DFT results

- rhombohedral ordered CaSe0.5S0.5 [R-3m, No. 166]: r²SCAN Γ-point frequency of the computational cell's topmost phonon branch 267.5 cm⁻¹
- monoclinic CuGe2Sb2As [Cm, No. 8]: PET-OMat-S (machine-learned potential) Γ-point frequency of the computational cell's topmost phonon branch 238.5 cm⁻¹, ΔE_mix vs. Imm2 CuGe2As3 and Imm2 CuGe2Sb3 -2.569 meV/atom
- monoclinic Y2ScCu3O6 [C2/m, No. 12]: HSE Γ-point frequency of the computational cell's topmost phonon branch 683.8 cm⁻¹, ΔE_mix vs. R-3m ScCuO2 and R-3m YCuO2 11.87 meV/atom
- orthorhombic BeHF [I2_12_12_1, No. 24]: optPBE-vdW Γ-point frequency of the computational cell's topmost phonon branch 2018 cm⁻¹, ΔE_mix vs. I-42d BeH2 and I-42d BeF2 42.21 meV/atom
- tetragonal Sr2Au2BiSb [P-4m2, No. 115]: MACE-MPA-0 (machine-learned potential) Γ-point frequency of the computational cell's topmost phonon branch 129.4 cm⁻¹, ΔE_mix vs. F-43m SrAuBi and F-43m SrAuSb 0.576 meV/atom
- rhombohedral MnHfBr6 [R-3, No. 148], in the MnPtBr6 lattice: r²SCAN Γ-point frequency of the computational cell's topmost phonon branch 234.1 cm⁻¹, maximum local spin moment 4.546 μ_B
- rhombohedral Li2RuGa3 [R-3m, No. 166]: PET-OMat-S (machine-learned potential) Γ-point frequency of the computational cell's topmost phonon branch 347.3 cm⁻¹
- orthorhombic PbHg2ZnTe3S [Pmm2, No. 25]: PET-MAD-S 1.6+D3(BJ) (machine-learned potential) Γ-point frequency of the computational cell's topmost phonon branch 227.6 cm⁻¹, ΔE_mix vs. Pmm2 PbHg2ZnTe4 and Pmm2 PbHg2ZnS4 18.88 meV/atom
- monoclinic InAl4AsPSb3 [Cm, No. 8]: r²SCAN Γ-point frequency of the computational cell's topmost phonon branch 400.1 cm⁻¹, ΔE_mix vs. Cm InAl4As2Sb3 and Cm InAl4P2Sb3 0.395 meV/atom
- orthorhombic Mg3NbN3 [Cmcm, No. 63]: GGA-PBEsol Γ-point frequency of the computational cell's topmost phonon branch 823.3 cm⁻¹
- monoclinic Mg2CuAgAl2 [C2/m, No. 12]: SevenNet-0 (machine-learned potential) Γ-point frequency of the computational cell's topmost phonon branch 410.6 cm⁻¹, ΔE_mix vs. Imma MgCuAl and Imma MgAgAl 1.563 meV/atom
- Pt3Co [Pm-3m]: PET-OMat-S (machine-learned potential) Γ-point frequency of the computational cell's topmost phonon branch 212.3 cm⁻¹
- monoclinic OsFeP4 [P2/m, No. 10]: GGA-PBEsol Γ-point frequency of the computational cell's topmost phonon branch 513.3 cm⁻¹
- antiperovskite Ca3PbO [Pm-3m]: r²SCAN Γ-point frequency of the computational cell's topmost phonon branch 344.4 cm⁻¹
- monoclinic Au3NbSeS2Te [Cm, No. 8]: HSE Γ-point frequency of the computational cell's topmost phonon branch 392.3 cm⁻¹, ΔE_mix vs. R3m Au3NbSe3Te and R3m Au3NbS3Te -1.224 meV/atom
- Ba5La [P4/mmm]: PET-MAD-S 1.6 (machine-learned potential) Γ-point frequency of the computational cell's topmost phonon branch 79.62 cm⁻¹
- tetragonal CsRb4AgO2Te [P4/mmm, No. 123]: r²SCAN Γ-point frequency of the computational cell's topmost phonon branch 523.7 cm⁻¹, ΔE_mix vs. P4/mmm Cs5AgO2Te and P4/mmm Rb5AgO2Te 2.146 meV/atom
- Sr2ZnBi2 [Cmc21]: HSE Γ-point frequency of the computational cell's topmost phonon branch 150.7 cm⁻¹
- orthorhombic TiVO4 [Pnc2, No. 30]: MACE-MPA-0 (machine-learned potential) Γ-point frequency of the computational cell's topmost phonon branch 715.1 cm⁻¹
- hcp silver [P6_3/mmc, No. 194]: SevenNet-0 (machine-learned potential) Γ-point frequency of the computational cell's topmost phonon branch 154.9 cm⁻¹
- rhombohedral Zr3Se2S [R32, No. 155]: WC Γ-point frequency of the computational cell's topmost phonon branch 300.6 cm⁻¹, ΔE_mix vs. P-6m2 ZrS and P-6m2 ZrSe 23.75 meV/atom
- monoclinic ZnGeO3 (zinc metagermanate) [C2/c, No. 15]: r²SCAN Γ-point frequency of the computational cell's topmost phonon branch 827.8 cm⁻¹
- CdO [Fm-3m]: HSE06+D3(BJ) Γ-point frequency of the computational cell's topmost phonon branch 486.9 cm⁻¹
- orthorhombic SbGaO3 [Pcca, No. 54]: r²SCAN Γ-point frequency of the computational cell's topmost phonon branch 805.7 cm⁻¹